1. oxygen vacancy (V_O) in amorphous InGaZnO<sub>4</sub> quenched at 270 K/ps, 168-atom cell, configuration 2: DD-PBE0 + transition-state theory with r2SCAN prefactors (remark: a learned potential made the glass; not checked against measurements; corrected for the glass's own relaxation) log10 of the defect's diffusivity in cm²/s (at 100 °C, Fermi level at the conduction band minimum, with trapping at charge 0) -26.9, log10 of the defect's diffusivity in cm²/s (at 200 °C, Fermi level at the conduction band minimum, with trapping at charge 0) -20.7, log10 of the defect's diffusivity in cm²/s (at 300 °C, Fermi level at the conduction band minimum, with trapping at charge 0) -16.7, log10 of the defect's diffusivity in cm²/s (at 400 °C, Fermi level at the conduction band minimum, with trapping at charge 0) -14.0
2. an O vacancy in amorphous Ga-Zn oxide (Ga:Zn = 1:5), 150-atom sample no. 2: HSE06 + transition-state theory with r2SCAN prefactors (remark: a learned potential made the glass; not checked against measurements) log10 of the defect's diffusivity in cm²/s (at 100 °C, Fermi level at the conduction band minimum, with trapping at charge 0) -28.4, log10 of the defect's diffusivity in cm²/s (at 200 °C, Fermi level at the conduction band minimum, with trapping at charge 0) -22.6, log10 of the defect's diffusivity in cm²/s (at 300 °C, Fermi level at the conduction band minimum, with trapping at charge 0) -18.8, log10 of the defect's diffusivity in cm²/s (at 400 °C, Fermi level at the conduction band minimum, with trapping at charge 0) -16.1
3. hydrogen interstitial defect in amorphous In-Ga-Zn oxide of metal composition In:Ga:Zn = 1:1:2, mean over samples: DD-PBE0 + transition-state theory with r2SCAN prefactors (remark: a learned potential made the glass; the activation energy is too high, to judge by measurements) log10 of the defect's diffusivity in cm²/s (charge +1, at 100 °C) -18.0, log10 of the defect's diffusivity in cm²/s (charge +1, at 200 °C) -14.5, log10 of the defect's diffusivity in cm²/s (charge +1, at 300 °C) -12.2, log10 of the defect's diffusivity in cm²/s (charge +1, at 400 °C) -10.7